compound  space group  case  method  remark  result
4H-silicon carbide  -  tungsten-on-silicon substitution, 4H polytype, charge +1, spin 1/2, on the quasi-cubic site of Si, about Cs symmetry, nucleus: Si with 4 C at 1.87 to 1.90 Å, 3.09 Å from the atom with the most spin  PBEsol on HSE06 geometries  -  net spin on the atom (in its Voronoi cell) 0.024 electrons
diamond cubic Si  Fd-3m  Ir on Si's site, charge 0, spin 1/2, about C3v symmetry, nucleus: Si with 4 Si at 2.35 to 2.36 Å, 5.86 Å from the atom with the most spin, mean of 3 alike  PBEsol on HSE06 geometries  -  net spin on the atom (in its Voronoi cell) 0.023 electrons
monoclinic hafnia  -  silicon-on-hafnium substitution neighboring a nitrogen-on-oxygen substitution, charge 0, spin 1/2, on the O site with 4 Hf at a mean 2.20 Å, about C1 symmetry, nucleus: Hf with 6 O at 2.03 to 2.23 Å and 1 N at 2.44 Å, 2.44 Å from the atom with the most spin  PBEsol on HSE06 geometries  this charge is never the stable one  net spin on the atom (in its Voronoi cell) 0.006 electrons
α-quartz silicon dioxide  P3221  silver interstitial defect, charge +2, spin 1/2, about C2 symmetry, nucleus: Si with 4 O at 1.58 to 1.69 Å, 2.89 Å from the atom with the most spin, mean of 2 alike  HSE06  -  net spin on the atom (in its Voronoi cell) -0.001 electrons; net s spin on the atom (in its PAW sphere) -0.001 electrons; net p spin on the atom (in its PAW sphere) -0.001 electrons; net d spin on the atom (in its PAW sphere) -0.001 electrons